Computed values

crystal  symmetry  system  functional  result
NbTi2B4  Immm  point defect Sn_Nb, 1 in 5  PBEsol  substitution energy 6.12 eV
AlCoLa  Pbcm  point defect Ir_Co, 1 in 8  r2SCAN-L  density of electronic states g(E) within roughly 0.4 eV on either side of the Fermi level 0.735 states/eV per atom
Ni2ZnAl2  P-3m1  -  PBEsol  volume per atom 13.4 Å³ per atom
Zn2CdS2Te(11-20) surface  P3m1  6.1 Å film  r²SCAN  ionization potential 5.79 eV
NbSc2LiO6  R3  point defect Pb_Li, 1 in 4  r2SCAN+rVV10  net spin magnetisation per cell 1 Bohr magnetons; largest single-site spin moment (m_max) 0.399 Bohr magnetons
Al6Cu2Ir3Co3  Pm  -  HSE06  calculated E_gap 0.00 eV
RbMgRhCl6  P312  (11-20) surface, 6.2 Å film  PBEsol  ionization potential 6.75 eV
ZnCd6MgSe8  P-42m  point defect S_Se (next to 3 Cd and 1 Mg), 1 in 16  PBEsol  calculated largest eigenvalue gap in the neighborhood of the Fermi level 0.820 eV; calculated highest occupied to lowest unoccupied eigenvalue gap 0.820 eV
WTa  P-1  -  AM05  density of electronic states g(E) within roughly 0.4 eV on either side of the Fermi level 0.709 states/eV per atom
WPt2Ni2  C2/m  (100) surface, 9.0 Å film  BEEF-vdW  vacuum work function 5.21 eV
Al4In4Se3S5  Pm  -  HSE06  calculated E_gap 1.50 eV
IrTi3Zr2  R-3m  vanadium replacing Ti, 1 in 12  HSE06  density of electronic states g(E) within roughly 0.4 eV on either side of the Fermi level 0.896 states/eV per atom